Calculated properties

F6 Ge1 Li2 Zn1 (R3) | DFT-r2SCAN | V/N 11.1 Å³/atom
Hf4 Mn1 (I4/m) | DFT-r2SCAN | 5d-projected electron count per Hf site in the occupied bands 3.1 | centroid of the occupied Hf 5d PDOS (EF = 0) -1.77 eV | 3d-projected electron count per Mn site in the occupied bands 6.0 | centroid of the occupied Mn 3d PDOS (EF = 0) -1.40 eV
Co1 La3 Sr1 (Cmmm) | DFT-r2SCAN | L* value 80 | colour parameter a* -3 | yellowness (b*) 0.00 | CIELAB chroma 3
Ge1 Pd1 S2 Te1 (C2/m) | r²SCAN+rVV10 | linear pressure coefficient of Eg -103 meV/GPa | computed slope of Eg versus the natural logarithm of volume 2.36 eV | computed V(∂Eg^dir/∂V) 2.36 eV | bulk modulus B 23.0 GPa